Computed values

Calculations on Au2V in #63 with optB88-vdW yield a local spin moment on V of 1.98 μ_B.